Calculated properties

Q: What does DFT (r2SCAN) give for CsPuSF₂ (Cmcm)?
A: The average volume per atom is 25 Å3/atom.